Simulation summary

With r2SCAN, we obtain for AgGa2V (P4/mmm, No. 123) a formation enthalpy of -0.08 eV atom⁻¹.
Calculations on N4TaVZr2 (P3m1, No. 156) with MACE-MPA-0 (machine-learned potential) (remark: without LO-TO splitting) yield a highest optical phonon frequency at Γ of 626 1/cm.
With r2SCAN, we obtain for Ba4BrHN2 (R-3m, No. 166) (-1.5% biaxial strain in the (0001) plane) a strain-induced change in total energy of 2.987 meV atom⁻¹ and an average in-plane stress (tensile positive) of -1.215 GPa.
Calculations on B3 beryllium telluride with PET-OMat-S (machine-learned potential) yield a V/N of 22.7 A^3/atom.
Calculations on Bi2S2SnTe2 (R3m, No. 160) with r2SCAN (remark: doubtful: it includes the strain energy of another functional's geometry) yield a formation enthalpy of -0.33 eV atom⁻¹.
Calculations on Ga6RhSr (P4/mmm, No. 123) with PBEsol (remark: without LO-TO splitting) yield a highest optical phonon frequency at Γ of 238 1/cm.
With TPSSh, we obtain for AgAu2TeSe3I (Cm) a calculated minimum direct band gap of 1.440 eV.
With LDA, we obtain for Ca2Pd (I4/mmm) (remark: doubtful) an average DOS within approximately ±0.2 eV of the Fermi level of 0.607 states/eV per atom.
With HSE06, we obtain for BiBr6CsMg (P312, No. 149) a V/N of 41.1 A^3/atom.
Calculations on CaSnBr4 (C2/m) with HSE06 yield a calculated minimum direct band gap of 3.388 eV.
With MACE-MPA-0 (machine-learned potential), we obtain for Au2CaMgSi (I-4m2, No. 119) a V/N of 20.9 A^3/atom.
With LDA, we obtain for B2 RhY (Pm-3m, No. 221) an average DOS within approximately ±0.2 eV of the Fermi level of 0.524 states/eV per atom and a Fermi-surface average of v_F of 4.842 10⁵ m/s.
With r2SCAN, we obtain for Ag2Bi2SeTe3 (C2/m, No. 12) (remark: without LO-TO splitting) a highest optical phonon frequency at Γ of 138 1/cm.
With rVV10, we obtain for Ca2Cl2SiSr (Immm, No. 71) a Debye temperature Θ_D from the average sound velocity of 285.1 K.
With PBEsol, we obtain for Cd3S2Se (P63mc, No. 186) (remark: doubtful) a κ_lat ⊥ c at room temperature of 8.271 W m⁻¹ K⁻¹.
Calculations on Cd2SSeTe2Zn2 (Pm, No. 6) with LDA (remark: doubtful: it includes the strain energy of another functional's geometry) yield a formation enthalpy of -0.47 eV atom⁻¹.